Compound, Space group, Functional, Result
Tl2RbCs3Br6, "C2/m, no. 12", r2SCAN+rVV10, nearest-neighbour Tl–Br distance 3.36 angstrom; nearest-neighbour Rb–Br distance 3.40 angstrom; nearest-neighbour Cs–Br distance 3.55 angstrom
C15H13FN2O, "P21, no. 4", r2SCAN+rVV10, nearest-neighbour H–N distance 1.02 angstrom; nearest-neighbour C–H distance 1.08 angstrom; nearest-neighbour C–O distance 1.24 angstrom; nearest-neighbour C–N distance 1.28 angstrom; nearest-neighbour C–F distance 1.35 angstrom; closest C–C contact distance 1.38 angstrom
C6H9CdCl2N3S, "P-1, no. 2", r2SCAN+rVV10, nearest-neighbour Cd–N distance 2.33 angstrom; nearest-neighbour Cd–Cl distance 2.48 angstrom
Ca3PBr3, I4132, r2SCAN+rVV10, nearest-neighbour Ca–P distance 2.82 angstrom; nearest-neighbour Ca–Br distance 2.96 angstrom
AgNi4Sc5, "P4/mmm, no. 123", DFT (r2SCAN), nearest-neighbour Sc–Ni distance 2.71 angstrom; nearest-neighbour Sc–Ag distance 2.97 angstrom
Ir4Ru4Ni, "I4/mmm, no. 139", DFT (r2SCAN), closest Ru–Ru contact distance 2.59 angstrom; closest Ir–Ir contact distance 2.66 angstrom; nearest-neighbour Ni–Ir distance 2.68 angstrom
Pt3Rh5, "P4/mmm, no. 123", DFT (r2SCAN), closest Rh–Rh contact distance 2.65 angstrom; closest Pt–Pt contact distance 2.72 angstrom
Au2CuNi, "Cmmm, no. 65", DFT (r2SCAN), nearest-neighbour Cu–Au distance 2.67 angstrom; nearest-neighbour Ni–Au distance 2.67 angstrom
In3Pt2Ti2Sc, "Amm2, no. 38", DFT (r2SCAN), nearest-neighbour Ti–Pt distance 2.69 angstrom; nearest-neighbour Sc–Pt distance 2.78 angstrom; nearest-neighbour Pt–In distance 2.82 angstrom
PtPd3Mg4, "R-3m, no. 166", DFT (r2SCAN), nearest-neighbour Mg–Pd distance 2.72 angstrom; nearest-neighbour Mg–Pt distance 2.72 angstrom
Al3RhTi12, "P4/mmm, no. 123", DFT (r2SCAN), nearest-neighbour Ti–Al distance 2.82 angstrom; nearest-neighbour Ti–Rh distance 2.82 angstrom; closest Ti–Ti contact distance 2.82 angstrom
C4H18B10N2, "C2/c, no. 15", r2SCAN+rVV10, nearest-neighbour C–H distance 1.09 angstrom; nearest-neighbour C–N distance 1.15 angstrom; nearest-neighbour H–B distance 1.19 angstrom
GaZn7Ag4, "P-3m1, no. 164", DFT (r2SCAN), closest Zn–Zn contact distance 2.67 angstrom; nearest-neighbour Ag–Zn distance 2.76 angstrom; nearest-neighbour Zn–Ga distance 2.76 angstrom
GaZn3Ag4Ba2, "P-4m2, no. 115", DFT (r2SCAN), nearest-neighbour Ag–Zn distance 2.67 angstrom; nearest-neighbour Ag–Ga distance 2.69 angstrom; nearest-neighbour Ba–Ag distance 3.50 angstrom
In3SrBa5, "P63/mcm, no. 193", DFT (r2SCAN), nearest-neighbour Ba–In distance 3.43 angstrom; nearest-neighbour Sr–In distance 3.99 angstrom; closest Ba–Ba contact distance 4.03 angstrom
In3Sb, "Pmmm, no. 47", r2SCAN+rVV10, nearest-neighbour In–Sb distance 3.25 angstrom; closest In–In contact distance 3.31 angstrom
NbSc2B6, "P6/mmm, no. 191", DFT (r2SCAN), closest B–B contact distance 1.79 angstrom; nearest-neighbour Nb–B distance 2.48 angstrom; nearest-neighbour Sc–B distance 2.49 angstrom
TaGeSi, "P3212, no. 153", DFT (r2SCAN), nearest-neighbour Ge–Si distance 2.60 angstrom; nearest-neighbour Ta–Si distance 2.64 angstrom
TaScP, "Pnma, no. 62", DFT (r2SCAN), nearest-neighbour Ta–P distance 2.54 angstrom; nearest-neighbour Sc–P distance 2.72 angstrom
IrYPO, "P4/nmm, no. 129", DFT (r2SCAN), nearest-neighbour Y–O distance 2.24 angstrom; nearest-neighbour Ir–P distance 2.36 angstrom
CrMgSi2O6, "Pbca, no. 61", r2SCAN+U, nearest-neighbour Si–O distance 1.60 angstrom; nearest-neighbour Cr–O distance 2.03 angstrom; nearest-neighbour Mg–O distance 2.04 angstrom
RhY2Si, "Amm2, no. 38", DFT (r2SCAN), nearest-neighbour Rh–Si distance 2.50 angstrom; nearest-neighbour Y–Rh distance 2.96 angstrom; nearest-neighbour Y–Si distance 2.98 angstrom
Sr2TeF2, "I4/mmm, no. 139", DFT (r2SCAN), nearest-neighbour Sr–F distance 2.49 angstrom; nearest-neighbour Sr–Te distance 3.52 angstrom
Rh4RuLa2B4, "Fmmm, no. 69", DFT (r2SCAN), nearest-neighbour Rh–B distance 2.14 angstrom; nearest-neighbour Ru–B distance 2.18 angstrom; nearest-neighbour La–B distance 3.05 angstrom
Tl2Zn(H2P2O7)2·2H2O, P-1, DFT (r2SCAN), nearest-neighbour H–O distance 0.98 angstrom; nearest-neighbour P–O distance 1.50 angstrom; nearest-neighbour Zn–O distance 2.07 angstrom; nearest-neighbour Tl–O distance 2.81 angstrom
Tl3IF2, "P21/m, no. 11", r2SCAN+rVV10, nearest-neighbour Tl–F distance 2.45 angstrom; nearest-neighbour Tl–I distance 3.42 angstrom
Cd5P3O12Cl, "P63/m, no. 176", DFT (r2SCAN), nearest-neighbour P–O distance 1.53 angstrom; nearest-neighbour Cd–O distance 2.23 angstrom; nearest-neighbour Cd–Cl distance 2.57 angstrom
AuRbSe2, "Cmcm, no. 63", r2SCAN+rVV10, nearest-neighbour Au–Se distance 2.47 angstrom; nearest-neighbour Rb–Se distance 3.49 angstrom
Pu2O9As2, "C2221, no. 20", r2SCAN+U, nearest-neighbour As–O distance 1.66 angstrom; nearest-neighbour Pu–O distance 2.07 angstrom
C14H12Br2O6Zn, "C2/c, no. 15", r2SCAN+rVV10, nearest-neighbour H–O distance 0.98 angstrom; nearest-neighbour H–C distance 1.08 angstrom; nearest-neighbour C–O distance 1.25 angstrom; closest C–C contact distance 1.38 angstrom; nearest-neighbour C–Br distance 1.90 angstrom; nearest-neighbour Zn–O distance 1.98 angstrom
C16H14CdN4O2Se2, P21/c, r2SCAN+rVV10, nearest-neighbour C–H distance 1.08 angstrom; nearest-neighbour C–N distance 1.17 angstrom; nearest-neighbour C–O distance 1.22 angstrom; closest C–C contact distance 1.38 angstrom; nearest-neighbour C–Se distance 1.79 angstrom; nearest-neighbour Cd–N distance 2.32 angstrom
Mg4ZrZn5, P4/mmm, DFT (r2SCAN), nearest-neighbour Mg–Zn distance 2.80 angstrom; nearest-neighbour Zr–Zn distance 2.90 angstrom